Formula  Case  Functional  Remark  Equilibrium charge state for EF = E_VBM of a-HfO2 [e]  Stable charge state with the Fermi level at the conduction band minimum of a-HfO2 [e]
oxygen vacancy near the a-HfO2/a-SiO2 interface  1.5 Å into the a-SiO2 from interface 1  r2SCAN  one site in one model; shallow levels aren't counted; the carrier is trapped on other atoms nearby  2  -1